With r2SCAN+rVV10 with HSE06 band edges, we obtain for Si on Pb's site in rock-salt PbSe (Fm-3m) (in the growth that favours it most, with chemical potentials relative to the elements of 0 eV for Si and -0.52 eV for Pb) (remark: not checked against measurements) an E_f(q = +2, E_F = E_VBM) of 0.53 eV, an E_f(q = +1, E_F = E_VBM) of 1.21 eV, an E_f(q = 0, E_F = E_VBM) of 1.38 eV and a defect formation energy E^f for a mid-gap Fermi level of 1.25 eV. Calculations on the point defect Pt_i in ordered AlSb0.75As0.25 (P-43m) (an ordered alloy, in the growth that favours it most, with chemical potentials relative to the elements of -1.91 eV for Pt) with r2SCAN+rVV10 with HSE06 band edges (remark: a lower state may be missing; the defect may not keep this charge in a larger cell; an unsure finite-size correction; not checked against measurements) yield an E_f(q = +3, E_F = E_VBM) of 3.01 eV. With r2SCAN+rVV10 with HSE06 band edges, we obtain for Na on Al's site in Al2SbAs (P-4m2) (an ordered alloy, in the growth that favours it most, with chemical potentials relative to the elements of -0.88 eV for Na and -0.48 eV for Al) (remark: not checked against measurements) an E_f(q = -2, E_F = E_VBM) of 3.83 eV. With HSE, we obtain for the point defect Ag_Ge in alpha-quartz germania (P3_121) (with the pure elements as reservoirs) (remark: not converged with the cell's size; not checked against measurements) an E_f(q = +3, E_F = E_VBM) of 3.68 eV and an E_f(q = +2, E_F = E_VBM) of 4.97 eV. With HSE, we obtain for the point defect Al_Sc in C-type scandia (on the 8a site with 6 O neighbours at a mean 2.12 Å, with the pure elements as reservoirs) (remark: a hybrid suits this metal reservoir poorly; not checked against measurements) an E_f(q = +2, E_F = E_VBM) of 0.84 eV. With r2SCAN+rVV10 with HSE06 band edges, we obtain for the point defect Sn_S in ordered GeSe0.75S0.25 (P-1) (an ordered alloy, in the growth that favours it most, with chemical potentials relative to the elements of -0.47 eV for Sn and -0.6 eV for S) (remark: a lower state may be missing; not checked against measurements) an E_f(q = -1, E_F = E_VBM) of 2.94 eV, an E_f(q = -2, E_F = E_VBM) of 3.76 eV and a defect formation energy E^f for a mid-gap Fermi level of 2.22 eV. With r2SCAN with HSE06 band edges, we obtain for the point defect Ir_In in hexagonal indium nitride (with chemical potentials relative to the elements of -1.17 eV for Ir and 0 eV for In) (remark: an unsure finite-size correction; not checked against measurements) an E_f(q = +3, E_F = E_VBM) of 2.06 eV, an E_f(q = +2, E_F = E_VBM) of 2.13 eV and a defect formation energy E^f for a mid-gap Fermi level of 2.81 eV. With r2SCAN with HSE06 band edges, we obtain for the point defect Si_i in ordered Ga0.25Al0.75P (P-43m) (an ordered alloy, in the growth that favours it most, with chemical potentials relative to the elements of 0 eV for Si) (remark: a lower state may be missing; the guest may have taken a host atom's site; an unsure finite-size correction; not checked against measurements) an E_f(q = +4, E_F = E_VBM) of 0.46 eV. Calculations on O on Te's site in α-GeTe (R3m) (in the growth that favours it most, with chemical potentials relative to the elements of -2.85 eV for O and -0.08 eV for Te) with r2SCAN+rVV10 with HSE06 band edges (remark: not checked against measurements) yield an E_f(q = -1, E_F = E_VBM) of 2.22 eV, an E_f(q = -3, E_F = E_VBM) of 2.63 eV, an E_f(q = -4, E_F = E_VBM) of 3.27 eV and a defect formation energy E^f for a mid-gap Fermi level of 1.55 eV. With HSE, we obtain for Ca on Al's site in InAl3As4 (P-43m) (an ordered alloy, with the pure elements as reservoirs) (remark: not converged with the cell's size; not checked against measurements) an E_f(q = 0, E_F = E_VBM) of 1.14 eV. Calculations on Mo on Ga's site in GaAlSb2 (P-4m2) (an ordered alloy, in the growth that favours it most, with chemical potentials relative to the elements of -0.18 eV for Mo and -0.41 eV for Ga) with r2SCAN+rVV10 with HSE06 band edges (remark: not checked against measurements) yield an E_f(q = +1, E_F = E_VBM) of 2.23 eV, an E_f(q = 0, E_F = E_VBM) of 2.88 eV, an E_f(q = -1, E_F = E_VBM) of 3.96 eV and a defect formation energy E^f for a mid-gap Fermi level of 2.78 eV. Calculations on the point defect C_Sb in ordered AlSb0.125As0.875 (F-43m) (an ordered alloy, in the growth that favours it most, with chemical potentials relative to the elements of 0 eV for C and -0.16 eV for Sb) with r2SCAN with HSE06 band edges (remark: not checked against measurements) yield an E_f(q = -1, E_F = E_VBM) of 1.43 eV and a defect formation energy E^f for a mid-gap Fermi level of 0.60 eV. With r2SCAN with HSE06 band edges, we obtain for the point defect C_O in alpha-niobium dioxide (on the 16f site with 3 Nb neighbours at a mean 2.04 Å, in the growth that favours it most, with chemical potentials relative to the elements of 0 eV for C and -3.55 eV for O) (remark: a lower state may be missing; not checked against measurements) an E_f(q = 0, E_F = E_VBM) of 2.15 eV, an E_f(q = -1, E_F = E_VBM) of 3.13 eV, an E_f(q = -2, E_F = E_VBM) of 4.21 eV and a defect formation energy E^f for a mid-gap Fermi level of 2.15 eV. With r2SCAN with HSE06 band edges, we obtain for the point defect Pd_Al in Al3 N4 Y1 (Cm) (an ordered alloy, on the 2a site with 4 N neighbours at a mean 1.95 Å, in the growth that favours it most, with chemical potentials relative to the elements of -0.22 eV for Pd and -2.23 eV for Al) (remark: the host itself is unstable; the chemical potentials are unsure; an unsure finite-size correction; not checked against measurements) an E_f(q = +3, E_F = E_VBM) of 1.46 eV. With r2SCAN+rVV10 with HSE06 band edges, we obtain for the point defect Er_Cd in cubic cadmium telluride (with chemical potentials relative to the elements of 0 eV for Er and 0 eV for Cd) (remark: the guest's 4f shell is frozen; not checked against measurements) an E_f(q = +1, E_F = E_VBM) of -2.55 eV and a defect formation energy E^f for a mid-gap Fermi level of -1.76 eV. Calculations on the point defect Ru_i in Bi1 Sb1 Te3 (P2/m) (an ordered alloy, in the growth that favours it most, with chemical potentials relative to the elements of -0.92 eV for Ru) with r2SCAN+rVV10 with HSE06 band edges (remark: an unsure finite-size correction; a lower state may be missing; the defect may not keep this charge in a larger cell; not checked against measurements) yield an E_f(q = +4, E_F = E_VBM) of 2.36 eV and an E_f(q = +3, E_F = E_VBM) of 2.20 eV.